Computed values

compound & symmetry & case & theory & result \\
\hline
Zn$_{2}$InGaO$_{5}$ & P6$_{3}$/mmc, No. 194 & calculated at 600 K & r2SCAN meta-GGA & cutoff frequency for 50% of the phonon heat transport in 100 nm grains 97 1/cm; cutoff frequency for 90% of the phonon heat transport in 100 nm grains 214 1/cm \\
monoclinic BiMnO$_{3}$ & C2/c, No. 15 & calculated at 300 K & r2SCAN+U & Λ$_{median}$ of heat-carrying phonons 22 nm; median heat-carrier speed 2.1 km/s; median phonon lifetime (heat-carrying modes) 8.9 ps \\
BaY$_{2}$PdO$_{5}$ & P4/mbm, No. 127 & calculated at 600 K & r2SCAN meta-GGA & cutoff frequency for 50% of the phonon heat transport in 100 nm grains 87 1/cm; cutoff frequency for 90% of the phonon heat transport in 100 nm grains 430 1/cm \\
InGaAlSb$_{3}$ & Imm2, No. 44 & - & r2SCAN+rVV10 and r2SCAN & C$_{44}$ 36.6 GPa; C$_{55}$ 36.7 GPa; C$_{66}$ 19.9 GPa \\